First-principles data

At the DD-r²SCANH level, NaAlSiS4 [I-4] shows a calculated VBM–CBM gap of 6.1 eV.
According to r2SCAN meta-GGA, CoBeSi [I4mm] has a calculated VBM–CBM gap of 0.0 eV.
According to HSE06 hybrid DFT, As1 Te2 Th1 Y1 [R3m] has a calculated VBM–CBM gap of 0.8 eV.
According to DFT (PBE), Co2 Ge2 Lu1 [I4/mmm] has a calculated VBM–CBM gap of 0.0 eV.